* LaIr3Cu2 (P6/mmm, #191): r²SCAN bulk modulus B0 193 GPa
* Cu2CdSiTeSe3 (Cm, #8): r2SCAN shifted to the HSE06 gap b-axis refractive index at 589 nm 3.11, refractive index at 589 nm for light polarized at 6° to a 3.18, refractive index at 589 nm approximately along c* 3.23
* Hf2PdZn16 (R3m): r²SCAN density of electronic states at εF 0.27 per eV per atom
* C10H11NO2S (P-1, #2): r2SCAN+rVV10 magnitude of CQ(S) 30.2 MHz, highest-frequency S NQR line 17.3 MHz
* RbPbIn2Br5 (Cmc2_1, #36): r2SCAN+rVV10 Pb–Br nearest-neighbor distance 2.98 Å, In–Br nearest-neighbor distance 3.12 Å, Rb–Br nearest-neighbor distance 3.29 Å
* Tl2NbSCl5 (I4mm): r2SCAN+rVV10 occupation n_3p per Cl atom 5.4, chlorine 3p band centre (filled states only, valence band top at zero) -2.16 eV
* BaC2O4·2H2O (P21/c): r2SCAN+rVV10 band gap pressure coefficient -31.3 meV/GPa, calculated derivative of the band gap with respect to ln V 1.34 eV, calculated direct band gap deformation potential ∂Eg,dir/∂ln V 1.18 eV, bulk modulus B 42.8 GPa
* NaCa3Mg3FeSi8O24 (P2): r2SCAN+U energy separation between the spin-up and spin-down valence band maxima 0.15 eV, opposite-spin CBM relative to the overall CBM 2.67 eV
* SbP5O14 (Pnma, #62): r2SCAN + spin-orbit coupling spin-splitting energy ΔE (VB) 0.00 meV, valence-band spin-splitting strength αv 0.00 eV Å, spin splitting of the conduction band 0.00 meV, spin-splitting parameter α of the conduction band 0.00 eV Å
* Ba2CdGa7 (P-4m2, #115): r²SCAN formation energy -0.48 eV atom⁻¹
* Sr6IrZn (C2/m): r2SCAN+rVV10 density of electronic states at εF 0.70 per eV per atom
* K2GeO3 (Cmc2_1, #36): HSE calculated minimum vertical gap between the valence and conduction bands 5.03 eV, bandgap calculated with spin–orbit coupling (SOC) 4.92 eV
* RaCu3O4 (Cmmm, #65): r²SCAN cell volume per atom 15.8 Å3/atom
* LiPtH2F8 (P-1): HSE magnitude of the largest Pt magnetic moment within atomic spheres 0.42 μB, magnitude of the largest F magnetic moment within atomic spheres 0.13 μB
* ScPd4Cu (C2/m, #12): r²SCAN average atomic basin volume of scandium from Bader analysis 9.7 Å3, average atomic basin volume of palladium from Bader analysis 17.1 Å3, average atomic basin volume of copper from Bader analysis 12.3 Å3
* C16H18N2O9 (P1, #1): r2SCAN+rVV10 occupation n_2p per N atom 3.6, nitrogen 2p band centre (filled states only, valence band top at zero) -6.52 eV
* Ca3Au4In2 (C2/m): r²SCAN density of electronic states at εF 0.52 per eV per atom
* RbZnPuF6 (Imma, #74): r²SCAN energy above the convex hull 83 meV per atom, E_coh 4.54 eV atom⁻¹, ρ 5.77 g/cm3, formation energy per atom including spin-orbit coupling -3.330 eV atom⁻¹
* Ti2NbGe2 (P4/mbm, #127): r²SCAN Ti-3d N(EF) per eV per Ti atom 0.69, Nb-4d N(EF) per eV per Nb atom 0.60, Ge-4s N(EF) per eV per Ge atom 0.005, Ge-4p N(EF) per eV per Ge atom 0.10
* SnBi3Sb4 (Amm2, #38): r2SCAN+rVV10 real part ε1 of the complex permittivity for 633 nm light -23, ε″(633 nm) 42
* Fr2AuBr (R-3m): r2SCAN+rVV10 electron effective mass for density of states calculations 0.37 m_e, CB effective density of states at 300 K 5.7e+18 cm^-3, energy difference between the first and second conduction bands 2.24 eV, hole eff. mass 2.9 m_e, hole density-of-states effective mass 7.9 m_e, effective density of states in the valence band at 300 K 5.5e+20 cm^-3
* PbSn3Te4 (Cmmm, #65), 119Sn Mössbauer spectrum: r2SCAN+rVV10 mean isomer shift δ with respect to CaSnO3 or SnO2 3.54 mm/s
* MnTiO4 (P2/c): r2SCAN+U cell volume per atom 9.7 Å3/atom
* Mn2ZrTaO8 (Cmmm, #65): r2SCAN+U bulk modulus B0 200 GPa